Calculated properties

Calculations on the reaction [C6H5S]* + HfCp(NMe2)3 → NMe2* + [C6H5S]Hf(C5H5)(NMe2)2* (HfCp(NMe2)3 = (cyclopentadienyl)tris(dimethylamido)hafnium) at a full inhibitor layer of benzenethiol (bound by PhSH → C6H5S* + ½ H2; 1.9 per nm²) on bare Ru(0001) (1.57 nm² cell, gas at 10 Pa) with transition-state theory on optB88-vdW//r²SCAN+rVV10 (remark: not checked against measurements; an unconfirmed saddle; the product can fall back, so it assumes a further step that takes 1 s; with estimated vibrations) yield a log10 of the net rate per site in s⁻¹, ignoring competing reactions (150 °C) of -20.3, a log10 of the net rate per site in s⁻¹, ignoring competing reactions (250 °C) of -19.6 and a log10 of the net rate per site in s⁻¹, ignoring competing reactions (350 °C) of -19.7.
Calculations on the reaction O-[C3H9Si]* + AlHMe2 → O-AlHMe* + [C3H9Si]Me (AlHMe2 = hydridodimethylaluminium) at a full inhibitor layer of (dimethylamino)trimethylsilane (bound by SiMe3(NMe2) + H* → SiC3H9* + C2H7N; 2.8 per nm²), less one molecule per cell, on amorphous SiO2 with 4.1 OH/nm² (1.45 nm² supercell) with r²SCAN+rVV10 (remark: one patch of a glass that a learned potential made; the slab has a lower form) yield a reacting Si-C distance at the transition state of 2.54 Å, a reacting Al-O distance at the transition state of 1.82 Å, a reacting Si-O distance at the transition state of 2.00 Å and a reacting Al-C distance at the transition state of 2.01 Å.
With transition-state theory on r²SCAN+rVV10, we obtain for bis(cyclopentadienyl)nickel adsorbed on a full inhibitor layer of aniline (bound by aniline → C6H6N* + ½ H2; 4.5 per nm²), less one molecule per cell, on clean TiN (100) facet (surface cell area 1.78 nm², p = 10 Pa) (remark: not checked against measurements; with estimated vibrations) a log10 of the equilibrium fractional coverage by the intact molecule, ignoring reactions (250 °C) of -6.9.
Calculations on the reaction F* + HfCl4 → Cl* + HfFCl3 on amorphous HfO2 slab terminated by 6.7 F per nm² (surface cell area 1.19 nm², p = 10 Pa) with transition-state theory on optB88-vdW//r²SCAN+rVV10 (remark: r2SCAN+rVV10 missed its lab check on sticking probabilities; includes a rearrangement of the surface; one patch of a glass that a learned potential made; the product can fall back, so it assumes a further step that takes 1 s; the saddle may be that of another motion; the slab has a lower form) yield a log10 of the net rate per site in s⁻¹, ignoring competing reactions (150 °C) of -0.4, a log10 of the net rate per site in s⁻¹, ignoring competing reactions (250 °C) of 3.0, a log10 of the net rate per site in s⁻¹, ignoring competing reactions (350 °C) of 3.9 and a log10 of the net rate per site in s⁻¹, ignoring competing reactions (450 °C) of 3.9.